Simulation summary

We ran r2SCAN+D4 on a (100)-oriented surface of ZnMgO$_{2}$ (Pmma) (14.8 Å film) and found that its ionisation energy is 5.31 eV.